Calculated properties

With PBEsol, we obtain for Al$_2$Fe$_3$Si [P$\bar{3}$m1, No. 164] a lattice parameter a of 3.953 angstrom and a cell parameter along the c axis of 4.856 angstrom.

With r2SCAN+SOC, we obtain for Nb replacing Mo ($\mathrm{Nb_{Mo}}$) (next to 8 Mo and 4 Ni) in CuMo$_9$NiPt [P4mm, No. 99] (1 in every 36 substituted) (remark: doubtful: it includes the strain energy of another functional's geometry) a substitution energy of -0.08 eV.

With PBEsol, we obtain for the (10-10) surface of Sc3NiAu2 [P-3m1] (8.0 Å film) a γ$_{surf}$ of 1.42 J/m^2.

Calculations on the (010) surface plane of AgHgIS [P2$_1$2$_1$2$_1$, No. 19] (11.3 Å slab) with PET-OMat-S (machine-learned potential) yield a γ$_{surf}$ of 0.06 J/m^2.

Calculations on the (100) surface plane of CsO$_4$OsRb [I$\bar{4}$, No. 82] (13.2 Å slab) with mBEEF (remark: doubtful: it includes the strain energy of another functional's geometry) yield a γ$_{surf}$ of 0.20 J/m^2.

With r2SCAN, we obtain for the (110) surface plane of RbSTl [C2/m, No. 12] (8.4 Å slab) an E$_{vac}$ − E$_{VBM}$ of 3.65 eV.

Calculations on Ni substituting for Pd (site 2 of 3) in Ba2Pd4SnSb3 [C222] (1 in 12) with BEEF-vdW (remark: doubtful: it includes the strain energy of another functional's geometry) yield a substitution energy of 0.64 eV.

Calculations on Re replacing Sn in pyrochlore La2O7Sn2 (substitution level 1/8) with PBEsol (remark: doubtful: two programs disagree under PBEsol) yield a largest single-site spin moment (m$_{max}$) of 1.664 μ_B.

With r2SCAN+D3(BJ), we obtain for neutral interstitial Se ($\mathrm{Se_{i}}$) in Pt$_2$Se$_3$ [C2/m, No. 12] (supercell size: 30 atoms, chemical potential limit: Se-rich) a formation enthalpy of 2.23 eV.

Calculations on a nanosheet of PtSe$_{10}$Sn$_2$V$_2$ [Cm, No. 8] (N = 2 layers) with LDA (remark: not the ground state) yield a work function of 5.65 eV.

With PBEsol, we obtain for the (100) surface plane of perovskite GdNiO$_3$ [Pnma, No. 62] (10.9 Å slab) a magnetic moment per atom of 1.40 μ_B/atom.

Calculations on Zr replacing Sc ($\mathrm{Zr_{Sc}}$) in AuPdSc$_2$ [P4/mmm, No. 123] (1 in every 16 substituted) with PET-OMAD-S (machine-learned potential) yield a substitution energy of 0.68 eV.

With LDA, we obtain for the neutral Sb vacancy ($\mathrm{V_{Sb}}$) in AsBa$_2$F$_2$SbZn$_2$ [P4mm, No. 99] (32-atom host supercell) a computed energy separation between the highest filled and lowest empty states of 0.000 eV.

With rev-vdW-DF2, we obtain for vanadium replacing Ta (site 2 of 2) in S$_8$Se$_2$Ta$_2$W$_3$ [P1, No. 1] (1 in every 4 substituted) a DOS near E$_F$ (about ±0.4 eV) of 0.277 states/eV per atom.

Calculations on the (110) surface of TaPd [P4/mmm] (3.9 Å film) with PBEsol yield a computed band gap of 0.00 eV.

Calculations on the neutral Zn vacancy ($\mathrm{V_{Zn}}$) (14-fold site) in AgAu$_3$Zn$_4$ [R$\bar{3}$m, No. 166] (32-atom cell, chemical potentials of the pure elements) with HSE06 (remark: doubtful: it includes the strain energy of another functional's geometry) yield a formation enthalpy of 0.73 eV.